Calculated properties

Task: estimate the r²SCAN result for Ta4PdIr11 (Ama2, #40) (distant pair).
Answer: minimum distance between the two palladium atoms 4.788 Å

Q: What does r²SCAN give for Co9PdB4P2 (P1) (close pair)?
A: The minimum distance between the two palladium atoms is 2.674 Å.

Q: What does r²SCAN give for PdB11Si4 (P1) (middle pair)?
A: The minimum distance between the two palladium atoms is 2.735 Å.